First-principles data

- the second intermediate in the aqueous cleavage of the Ge-O bond of Ge(OH)3-OSiH3 (a cluster model of SiGe's oxide) by OH⁻, 4 further explicit waters, etchant at 1 mol/L, associative path; at this point: adduct: B3LYP-D4/C-PCM length of the Ge–O bond to the leaving group 1.913 Å
- second intermediate in the aqueous cleavage of the Ge-O bond of GeF3-OSi(OH)3 (a cluster model of a silicate of Ge) by H2O2 (keeping its O-O bond), 3 further explicit waters, etchant at 1 mol/L, associative path; at this point: adduct: B3LYP-D4/C-PCM length of the Ge–O bond to the leaving group 1.804 Å